Cd4SnSiO8 (F-43m) by PBE+D3 -> mean electron mass 0.19 electron masses